Computed values

According to MS0, a (0001) film of Pt2Cu (about 13 Å thick, with Ni for the outermost Pt) (remark: doubtful) has a net magnetic moment μ of 0.27 μB per atom.
At the DFT-PBEsol level, TaCrMo$_4$C$_4$ (P2/m) shows a net magnetic moment μ of 0.09 μB per atom.
At the DFT-r2SCAN level, the (110) Co$_4$Pt$_5$Ni surface (P4/mmm) (7.5 Å slab) shows a net magnetic moment μ of 1.13 μB per atom.
According to DFT-r2SCAN, the (11-20) surface of Pt2NiCu5 (R3m) (5.3 Å film) has a net magnetic moment μ of 0.15 μB per atom.
According to DFT-r2SCAN, the (100) FeNi$_4$Al surface (C2/m) (3.8 Å slab) has a net magnetic moment μ of 0.90 μB per atom.
According to DFT-HSE06, the (11-20) GdPtP surface (P-6m2) (6.2 Å slab) has a net magnetic moment μ of 2.36 μB per atom.
At the DFT-r2SCAN level, the (100) surface of ZrFeNiSi2 (I-4m2) (5.6 Å film) shows a net magnetic moment μ of 0.49 μB per atom.
At the DFT-PBEsol level, Co$_4$Pt$_2$Cu (R-3m) shows a net magnetic moment μ of 1.06 μB per atom.
According to WC, Mn2FeAl (Fm-3m) (remark: not the ground state) has a net magnetic moment μ of 1.70 μB per atom.
According to HSE12s, Fe2GeO5 (Cmcm) has a net magnetic moment μ of 1.25 μB per atom.
According to DFT (LDA), CuGeO$_3$ (copper germanate) (C2/m) (remark: not the ground state) has a net magnetic moment μ of 0.20 μB per atom.
According to DFT-r2SCAN, the (100) Co$_3$Al$_2$B$_2$ surface (Cmmm) (5.8 Å slab) (remark: doubtful: the cells may differ in a second way, such as a distortion that only some of them made, so their differences needn't come from the stated change) has a net magnetic moment μ of 0.32 μB per atom.
According to mBEEF, RuCo2Ag (P3m1) has a net magnetic moment μ of 0.82 μB per atom.
At the DFT (LDA) level, a free-standing 2D crystal of CoSeBr (Pmmn) (1 ML) shows a net magnetic moment μ of 0.00 μB per atom.
At the DFT-r2SCAN level, MnFe$_4$Al$_3$ (P4/mmm) (remark: doubtful: it relaxed to a cell whose proportions differ from the given one's by over 8%) shows a net magnetic moment μ of 1.49 μB per atom.
At the DFT (LDA) level, a (0001)-cut slab of Fe$_2$Co$_2$Ge (~12 Å thick, indexed on the ordered crystal's axes, outermost Fe replaced by Ru) shows a net magnetic moment μ of 1.30 μB per atom.
At the TASK level, TaFeTe$_2$ (P3m1) shows a net magnetic moment μ of 0.25 μB per atom.
At the optPBE-vdW level, Mn6CN2 (P-31m) shows a net magnetic moment μ of 1.18 μB per atom.
According to DFT-PBEsol, the (11-20) surface of KCrO$_2$ (potassium chromite) (P6$_3$/mmc) (6.1 Å slab) (remark: not the ground state) has a net magnetic moment μ of 0.75 μB per atom.
According to DFT-r2SCAN, NiV$_2$O$_6$ (nickel metavanadate) (Amm2) has a net magnetic moment μ of 0.22 μB per atom.
According to DFT-PBEsol, Mn2ZnGa (Fm-3m) has a net magnetic moment μ of 1.16 μB per atom.
At the DFT-r2SCAN level, the (100) Co$_3$Ag$_2$Al surface (C2/m) (8.1 Å slab) shows a net magnetic moment μ of 0.89 μB per atom.
At the DFT-r2SCAN level, the (100) Co$_5$Pt$_4$Ni$_4$ surface (I4/m) (9.2 Å slab) shows a net magnetic moment μ of 1.14 μB per atom.
According to HSEsol, a (111)-cut slab of MoO$_2$ (molybdenum dioxide) (t ≈ 8 Å, outermost O atoms replaced with S) (remark: doubtful: the run may have ended in a false, metastable or unconverged electronic or spin state) has a net magnetic moment μ of 0.22 μB per atom.
At the HISS level, a (110) film of WIr3Co2 (about 8 Å thick (on the ordered crystal's own axes), with Ni for the outermost Co) (remark: doubtful: the run may have ended in a false, metastable or unconverged electronic or spin state) shows a net magnetic moment μ of 0.74 μB per atom.
According to DFT-PBEsol, a double perovskite Ca2FeMoO6(010) slab (8.3 Å film) has a net magnetic moment μ of 0.40 μB per atom.
According to DFT-HSE06, a free-standing 2D crystal of Ca$_2$MnBr$_6$ (C2/m) (1 ML) has a net magnetic moment μ of 0.56 μB per atom.
At the DFT (LDA) level, V3CrAl5 (Imm2) shows a net magnetic moment μ of 0.02 μB per atom.
At the WC level, the (0001) surface of Fe2Ni7 (P-31m) (18.1 Å film) shows a net magnetic moment μ of 1.10 μB per atom.
According to DFT-HSE06, the (001) Ni$_2$Cu surface (C2/c) (10.1 Å slab) (remark: doubtful: the cells may be in different spin or electronic states, so their differences needn't come from the stated change) has a net magnetic moment μ of 0.58 μB per atom.
At the DFT-HSE06 level, the (11-20) surface of CoAl5 (P-3m1) (8.4 Å film) shows a net magnetic moment μ of 0.24 μB per atom.
According to DFT-r2SCAN, Ti$_3$Co$_8$Al (Pmmm) (remark: doubtful: it relaxed to a cell whose proportions differ from the given one's by over 8%) has a net magnetic moment μ of 0.44 μB per atom.